{"compound": "Hf1 Na2 O6 W1", "space_group": "R3̄", "method": "PBEsol", "mean electronic relative permittivity": 5.261, "long-wavelength refractive index (mean over directions)": 2.294, "birefringence (extraordinary less ordinary index)": 0.024}